Formula & Symmetry & Case & Theory & Remark & Result & measured \\
\hline
Au$_{2}$CdSiS$_{3}$Te & Cm & - & DFT-r2SCAN & - & formation energy -0.33 eV atom⁻¹ & - \\
Au$_{3}$VTe$_{4}$ & P$\bar{4}$3m & keeping the Ag$_{3}$VTe$_{4}$ lattice & DFT-PBEsol & - & calculated electronic band gap 0.44 eV & - \\
Li$_{4}$HgP$_{2}$ & R$\bar{3}$m & - & DFT-r2SCAN & - & κ$_{l}$,avg (300 K) 5.271 W/m·K; in-plane (⊥ c) lattice thermal conductivity at room temperature 4.831 W/m·K; lattice thermal conductivity κ$_{L}$ along c at room temperature 6.153 W/m·K; directionally averaged lattice thermal conductivity at room temperature without isotope scattering 5.357 W/m·K & - \\
NiSn & P63/mmc & +1.5% uniaxial strain along [0001], other dimensions held & WC & without LO-TO splitting & highest phonon wavenumber at q = 0 (without LO–TO splitting) 272 cm-1 & - \\
yttrium monochloride (YCl) & C2/m & - & r2SCAN+D3(BJ) & - & cell volume per atom 28.1 Å3/atom & - \\
CdHgZnS$_{3}$ & Imm2 & - & DFT-r2SCAN & - & lowest zone-center optical phonon frequency (negative if imaginary) 28.43 cm-1; κ$_{l}$,avg (300 K) 1.810 W/m·K; directionally averaged lattice thermal conductivity at room temperature without isotope scattering 1.843 W/m·K & - \\
KMgCuS$_{2}$ & P2/c & at a pressure of 3 GPa & HISS & - & cell volume per atom 21.4 Å3/atom & - \\
Cu$_{2}$Bi$_{2}$O$_{2}$SSe & P4mm & uniaxially strained by +2.4% along [001], zero transverse strain & r2SCAN+D3(BJ) & - & lowest zone-center optical phonon frequency (negative if imaginary) 41.11 cm-1 & - \\
sodium hexafluorohafnate(IV) (Na$_{2}$HfF$_{6}$) & P$\bar{6}$2m & - & DFT-PBEsol & - & calculated min. direct gap 7.433 eV & - \\
MgHg4STe4 & Imm2 & -3% uniaxial strain along [001], other dimensions held & DFT-PBEsol & without LO-TO splitting & highest phonon wavenumber at q = 0 (without LO–TO splitting) 341 cm-1 & - \\
Sr2TaNbO7 & Cm & -3% biaxial strain in the (001) plane & DFT-PBEsol & - & ε(0) 9.5 & - \\
SnGe$_{5}$C$_{2}$ & R3m & (0001) in-plane biaxial strain of +0.75% & DFT-PBEsol & without LO-TO splitting & highest phonon wavenumber at q = 0 (without LO–TO splitting) 875 cm-1 & - \\
CsZnI$_{3}$ & Cmc2$_{1}$ & at a pressure of 1.5 GPa & MS-B86bl & - & calculated electronic band gap 3.32 eV & - \\
Rh$_{5}$Cd & P4/mmm & under uniaxial strain of -1.2% in the [110] direction & HSEsol & - & density of states N(E) averaged over approximately E$_{F}$ ± 0.2 eV 0.857 states/eV per atom; ΔE vs. the undeformed cell 1.627 meV/atom; uniaxial stress (+ tensile, − compressive) -3.119 GPa & - \\
Ta$_{5}$Hg & P4/mmm & - & DFT-PBEsol & - & lowest zone-center optical phonon frequency (negative if imaginary) 40.70 cm-1 & - \\
Sr$_{4}$PBiO & I4mm & - & DFT-PBEsol & - & bulk modulus B$_{0}$ 44 GPa & - \\
In$_{6}$AlSb$_{7}$ & I$\bar{4}$m2 & - & DFT-PBEsol & without LO-TO splitting & highest phonon wavenumber at q = 0 (without LO–TO splitting) 299 cm-1 & - \\
CuTl3P2Te2 & P-4m2 & on the lattice of CuIn3P2Te2 & DFT-r2SCAN & - & lowest zone-center optical phonon frequency (negative if imaginary) 28.03 cm-1 & - \\
CaAu$_{3}$Al$_{2}$ & P6/mmm & - & DFT-r2SCAN & - & cell volume per atom 19.4 Å3/atom & - \\
W$_{3}$MoSe$_{2}$Te$_{6}$ & P3m1 & under uniaxial strain of -1.2% in the [1$\bar{1}$00] direction & rVV10 & - & lowest zone-center optical phonon frequency (negative if imaginary) 14.75 cm-1 & - \\
Li2HgSnTeSe3 & Cm & - & PET-OMat-S (machine-learned potential) & without LO-TO splitting & highest phonon wavenumber at q = 0 (without LO–TO splitting) 335 cm-1 & - \\
Zr$_{2}$VIn$_{3}$ & R$\bar{3}$m & - & DFT-HSE06 & - & formation energy -0.25 eV atom⁻¹ & - \\
SrSn$_{4}$Se$_{5}$ & Immm & under uniaxial strain of -1% in the [010] direction & DFT-r2SCAN & - & cell volume per atom 27.9 Å3/atom & - \\
Hf$_{3}$TeSe$_{5}$ & P31m & - & r2SCAN+D3(BJ) & - & cell volume per atom 26.4 Å3/atom & - \\
Cu2CdHfSe2Te2 & Fmm2 & - & DFT-r2SCAN & without LO-TO splitting & highest phonon wavenumber at q = 0 (without LO–TO splitting) 228 cm-1 & - \\
Ta2O5 & Cmmm & +3% shear strain between [001] and [100] & DFT-r2SCAN & doubtful: two programs disagree under PBEsol & ε(0) 315.0 & unstrained Ta2O5 (phase not stated): static permittivity = 26 \\
Rh$_{2}$PdAuNi$_{4}$Ge$_{4}$ & I4mm & (001) in-plane biaxial strain of -0.8% & DFT-PBEsol & - & lowest zone-center optical phonon frequency (negative if imaginary) 63.17 cm-1 & - \\
CuPS$_{3}$ & P4$_{2}$/mnm & at a pressure of 8 GPa & DFT-HSE06 & - & cell volume per atom 17.7 Å3/atom & - \\
LaNi$_{2}$Ag$_{3}$ & P6/mmm & - & SevenNet-l3i5 (machine-learned potential) & - & cell volume per atom 18.6 Å3/atom & - \\
MnCo$_{2}$Sn & Fm$\bar{3}$m & (001) in-plane biaxial strain of +1.5% & PET-OMat-S (machine-learned potential) & without LO-TO splitting & highest phonon wavenumber at q = 0 (without LO–TO splitting) 235 cm-1 & - \\
AgHg2ScSe4 & I-42m & - & DFT-HSE06 & - & cell volume per atom 28.7 Å3/atom & - \\
Mo4CuAl3 & P3m1 & - & r2SCAN+SOC & - & cell volume per atom 15.1 Å3/atom & - \\